[optB88-vdW//rev-vdW-DF2] reaction Ru(C2H5)Cp(CO)* → Ru(C2H5)(Cp)* + CO* on Ru(10-15) (remark: this method puts whole depositions too far uphill): ΔE_rxn (species adsorbed separately) = -0.17 eV
[rev-vdW-DF2] elementary step SiH₂CH₃* + * → SiHCH₃* + H* on C54-TiSi₂(111) with Si termination (remark: not checked against measurements): ΔE_rxn (species adsorbed separately) = -0.16 eV
[HSE06-D3(BJ)//r²SCAN+rVV10] amorphous TiO₂ film surface with an areal OH density of 4.1/nm², reaction O-H* + Hf(NMe2)4 → O-Hf(NMe2)3* + HNMe2 (Hf(NMe2)4 = tetrakis(dimethylamido)hafnium) at a full inhibitor layer of 3-hexyne (bound by hexyne + H* → C6H11*; 2.7 per nm²), 1.46 nm² supercell (remark: not checked against measurements; one patch of a glass that a learned potential made): reaction energy to the fully separated products, referenced to the separated reactants = -0.35 eV
[optB88-vdW//rev-vdW-DF2] dissociation step *CH₂C(CH)O → *CH₂CO + *CH on the (111) facet of Ir (remark: not checked against measurements): ΔE_rxn (species adsorbed separately) = -0.68 eV
[optB88-vdW//rev-vdW-DF2] reaction Co(Cp)* + O* → Co(cyclo[CCHCHCHCH])* + OH* on Co(0001) (remark: this method puts whole depositions too far uphill): ΔE_rxn (species adsorbed separately) = 0.57 eV
[rev-vdW-DF2//r²SCAN+rVV10] TiN (100), bare, reaction HfCl4 → HfCl3* + Cl* at a full inhibitor layer of ethanol (bound by EtOH → C2H5O* + ½ H2; 6.7 per nm²), less one molecule per cell,, 1.78 nm² supercell (remark: not checked against measurements): reaction energy to the adsorbed products, relative to the separated reactants = -2.31 eV
[rev-vdW-DF2//r²SCAN+rVV10] clean Si(001)-(2×1) surface with rebonded SB step edges, reaction SiHCl(g) → SiHCl* (addition to dangling bonds; the Si atom bridges the two sites) at two neighbouring rebonded atoms at a step's foot (bare Si and bare Si), 4.73 nm² surface cell (remark: not checked against measurements; a structure isn't fully relaxed; its electronic state is in doubt; the steps were kept buckled, though a level form with spins is lower in some methods): reaction energy relative to the separated reactants = -3.17 eV
[optB88-vdW//rev-vdW-DF2] loss of one H atom from adsorbed SiH₂Cl to the Cu(111) surface, leaving SiHCl* and H* (remark: not checked against measurements): ΔE_rxn (species adsorbed separately) = 0.10 eV